{"formula": "yttrium oxytelluride (Y2O2Te)", "sg": "I4/mmm, No. 139", "case": "(0 0 1) slab, alternative slab cut", "xc": "r2SCAN+rVV10", "remark": "may be polar", "specific surface energy [J/m²]": 1.83}
{"formula": "NbFeB", "sg": "P-62m", "xc": "DFT-r2SCAN", "E_form [eV per atom]": -0.51}
{"formula": "10 µm zinc-blende Al2GaInN4 layer doped at 1×10¹⁶ cm⁻³", "xc": "DFT-PBEsol", "excess energy over the binary phases [meV atom⁻¹]": 63.4}
{"formula": "lithium indium oxide (LiInO2)", "sg": "R-3m, No. 166", "xc": "DFT-r2SCAN", "ε_elec from r2SCAN": 3.79}
{"formula": "Na3YO2(OH)2", "sg": "R-3m, No. 166", "xc": "DFT-r2SCAN", "net magnetization [μB per atom]": 0.00}
{"formula": "TlScS2", "sg": "P6_3/mmc, No. 194", "xc": "r2SCAN+rVV10", "crystal density [g/cm3]": 5.71, "formation energy with respect to competing phases [meV atom⁻¹]": -30, "cohesive energy of the solid [eV per atom]": 4.79}
{"formula": "LaPtGe2", "sg": "Immm", "case": "(105) surface", "xc": "RPBE", "ΔE_H (RPBE) [eV]": -0.14, "*CH3 adsorption energy ΔE from RPBE [eV]": 0.71, "E_ads(H) − E_ads(CH3) (RPBE) [eV]": -0.85}
{"formula": "Pt3AgB", "sg": "P3m1", "xc": "DFT-PBE", "crystal density [g/cm3]": 16.27, "formation energy with respect to competing phases [meV atom⁻¹]": 52, "cohesive energy of the solid [eV per atom]": 5.20, "total DOS at the Fermi energy [per eV per atom]": 0.55}
{"formula": "system with formula SiF2I(CN)", "xc": "r2SCAN-D4", "E_latt [kJ/mol]": 57.2, "molar specific volume [cm³/mol]": 77.5}
{"formula": "KPt2B2H(0 0 1)", "sg": "P4/mmm, No. 123", "xc": "DFT-r2SCAN", "work function Φ [eV]": 0.72}
{"formula": "HfCoGa5", "sg": "P4/mmm, No. 123", "xc": "DFT-PBE", "net magnetization [μB per atom]": 0.00}
{"formula": "(111)-oriented silicon with 66.7% H and 33.3% Cl surface coverage at −2.5% strain", "xc": "DFT-PBEsol", "grafting energy E_graft [eV per site]": -0.235}
{"formula": "Bi2Br3Cl3", "sg": "P3, No. 143", "xc": "HSE06+D3", "atomic volume [Å³ per atom]": 28.4}
{"formula": "GdCoGe", "sg": "Pnma", "xc": "DFT-r2SCAN", "net magnetization [μB per atom]": 0.00}
{"formula": "AlZrTe", "sg": "Cmcm", "case": "(010) surface", "xc": "DFT-PBE", "work function Φ [eV]": 4.79}
{"formula": "BiSn7F32", "sg": "P4/mmm, No. 123", "xc": "optB86b-vdW", "crystal density [g/cm3]": 5.00, "formation energy with respect to competing phases [meV atom⁻¹]": 28, "total DOS at the Fermi energy [per eV per atom]": 0.26}